Relaxed structures from a DFT study of anatase TiO2 with 4 Zn for Ti and 8 Sb for Ti in 12 formula units; lowest arrangement found, stress-free

They can include metastable forms, forms that only their symmetry keeps from distorting, and reference structures, such as a clean host or a free molecule. Many lattices were held, and may come from another functional. Learned potentials proposed many of the starting structures, and made any amorphous part.

A crystal, started in the anatase structure (ZnSb2O6), loosely relaxed in PBEsol with the lattice free:
{"group": "P-1", "cell": {"a": 7.931, "b": 7.972, "c": 7.996, "alpha": 96.26, "beta": 104.21, "gamma": 104.38}, "sites": [["O", "2i", 0.0818, 0.0803, 0.7476], ["O", "2i", 0.0924, 0.4112, 0.4302], ["O", "2i", 0.0965, 0.7713, 0.0935], ["O", "2i", 0.2117, 0.844, 0.5015], ["O", "2i", 0.2125, 0.5122, 0.854], ["O", "2i", 0.2136, 0.1795, 0.1849], ["O", "2i", 0.2938, 0.8393, 0.8398], ["O", "2i", 0.2944, 0.516, 0.1807], ["O", "2i", 0.2965, 0.1694, 0.509], ["O", "2i", 0.4175, 0.2379, 0.9081], ["O", "2i", 0.4194, 0.9245, 0.2538], ["O", "2i", 0.4299, 0.5923, 0.5885], ["Sb", "2i", 0.1848, 0.9683, 0.2969], ["Sb", "2i", 0.3054, 0.0334, 0.7125], ["Sb", "2i", 0.3109, 0.3942, 0.3819], ["Sb", "2i", 0.312, 0.7096, 0.0433], ["Zn", "2i", 0.1714, 0.6081, 0.6348], ["Zn", "2i", 0.1883, 0.3001, 0.9623]]}

A crystal, started in the anatase structure (ZnSb2O6), relaxed in PBEsol with the lattice free:
{"group": "Cm", "cell": {"a": 10.628, "b": 11.839, "c": 7.934, "beta": 111.69}, "sites": [["O", "2a", 0.1229, 0, 0.4735], ["O", "2a", 0.1252, 0, 0.9852], ["O", "2a", 0.2057, 0.5, 0.2643], ["O", "2a", 0.2069, 0.5, 0.7772], ["O", "2a", 0.3769, 0.5, 0.0986], ["O", "2a", 0.38, 0.5, 0.6157], ["O", "2a", 0.4533, 0, 0.4016], ["O", "2a", 0.4743, 0, 0.8999], ["O", "4b", 0.1179, 0.3312, 0.4822], ["O", "4b", 0.1357, 0.3301, 0.9808], ["O", "4b", 0.2036, 0.1659, 0.2705], ["O", "4b", 0.2072, 0.1597, 0.771], ["O", "4b", 0.3612, 0.1695, 0.5921], ["O", "4b", 0.3665, 0.1617, 0.1088], ["O", "4b", 0.4572, 0.3307, 0.3949], ["O", "4b", 0.4656, 0.3344, 0.9029], ["Sb", "2a", 0.1705, 0.5, 0.0088], ["Sb", "2a", 0.4086, 0.5, 0.8675], ["Sb", "4b", 0.1589, 0.1646, 0.5044], ["Sb", "4b", 0.1652, 0.1695, 0.9943], ["Sb", "4b", 0.4153, 0.1638, 0.377], ["Zn", "2a", 0.1763, 0.5, 0.4975], ["Zn", "2a", 0.4046, 0.5, 0.3776], ["Zn", "4b", 0.4221, 0.1592, 0.8759]]}

A crystal, started in the anatase structure (ZnSb2O6), relaxed in r2SCAN+rVV10 with the lattice free:
{"group": "Cm", "cell": {"a": 10.549, "b": 11.764, "c": 7.885, "beta": 111.65}, "sites": [["O", "2a", 0.1266, 0, 0.9894], ["O", "2a", 0.1278, 0, 0.4721], ["O", "2a", 0.2015, 0.5, 0.2623], ["O", "2a", 0.2074, 0.5, 0.7769], ["O", "2a", 0.3766, 0.5, 0.0987], ["O", "2a", 0.3851, 0.5, 0.6186], ["O", "2a", 0.448, 0, 0.4021], ["O", "2a", 0.4731, 0, 0.8957], ["O", "4b", 0.1182, 0.3309, 0.4841], ["O", "4b", 0.1395, 0.3303, 0.981], ["O", "4b", 0.2028, 0.1677, 0.2701], ["O", "4b", 0.203, 0.1581, 0.7691], ["O", "4b", 0.3613, 0.1719, 0.5919], ["O", "4b", 0.3673, 0.1606, 0.1094], ["O", "4b", 0.4569, 0.3306, 0.3922], ["O", "4b", 0.4655, 0.3345, 0.9052], ["Sb", "2a", 0.1694, 0.5, 0.0078], ["Sb", "2a", 0.4094, 0.5, 0.8689], ["Sb", "4b", 0.1589, 0.1644, 0.5041], ["Sb", "4b", 0.1656, 0.1694, 0.9951], ["Sb", "4b", 0.4154, 0.1639, 0.3772], ["Zn", "2a", 0.1778, 0.5, 0.4992], ["Zn", "2a", 0.4032, 0.5, 0.376], ["Zn", "4b", 0.4216, 0.1599, 0.8752]]}

A crystal, started in the anatase structure (ZnSb2O6), relaxed in LDA with the lattice free:
{"group": "Cm", "cell": {"a": 10.545, "b": 11.716, "c": 7.845, "beta": 111.6}, "sites": [["O", "2a", 0.124, 0, 0.4724], ["O", "2a", 0.125, 0, 0.9866], ["O", "2a", 0.205, 0.5, 0.2653], ["O", "2a", 0.2064, 0.5, 0.7759], ["O", "2a", 0.3759, 0.5, 0.0991], ["O", "2a", 0.3809, 0.5, 0.6149], ["O", "2a", 0.4529, 0, 0.4013], ["O", "2a", 0.4725, 0, 0.899], ["O", "4b", 0.1188, 0.3314, 0.4829], ["O", "4b", 0.1353, 0.3305, 0.9802], ["O", "4b", 0.204, 0.1664, 0.2707], ["O", "4b", 0.2067, 0.159, 0.771], ["O", "4b", 0.362, 0.1699, 0.5931], ["O", "4b", 0.3668, 0.162, 0.1081], ["O", "4b", 0.4577, 0.3312, 0.3944], ["O", "4b", 0.4652, 0.3339, 0.9033], ["Sb", "2a", 0.169, 0.5, 0.0084], ["Sb", "2a", 0.4082, 0.5, 0.8674], ["Sb", "4b", 0.1596, 0.1645, 0.5045], ["Sb", "4b", 0.1651, 0.1695, 0.9946], ["Sb", "4b", 0.4162, 0.1641, 0.3773], ["Zn", "2a", 0.1767, 0.5, 0.4981], ["Zn", "2a", 0.4042, 0.5, 0.3766], ["Zn", "4b", 0.4214, 0.1596, 0.8758]]}

A crystal, started in the anatase structure (ZnSb2O6), loosely relaxed in PBEsol with the lattice free:
{"group": "Cc", "cell": {"a": 10.703, "b": 11.867, "c": 7.884, "beta": 111.55}, "sites": [["O", "4a", 0.1129, 0.3334, 0.4731], ["O", "4a", 0.1156, 0.0039, 0.973], ["O", "4a", 0.1169, 0.3299, 0.9725], ["O", "4a", 0.2152, 0.1675, 0.2669], ["O", "4a", 0.2195, 0.1651, 0.7818], ["O", "4a", 0.2202, 0.4969, 0.2754], ["O", "4a", 0.3723, 0.1682, 0.6007], ["O", "4a", 0.3742, 0.1661, 0.1043], ["O", "4a", 0.394, 0.4967, 0.6123], ["O", "4a", 0.4498, 0.0009, 0.3902], ["O", "4a", 0.4519, 0.3323, 0.8967], ["O", "4a", 0.4577, 0.331, 0.3912], ["Sb", "4a", 0.1649, 0.1661, 0.9972], ["Sb", "4a", 0.4119, 0.4948, 0.8713], ["Sb", "4a", 0.4165, 0.1615, 0.3797], ["Sb", "4a", 0.4215, 0.1661, 0.8703], ["Zn", "4a", 0.1615, 0.1715, 0.4987], ["Zn", "4a", 0.1746, 0.4931, 0.5029]]}
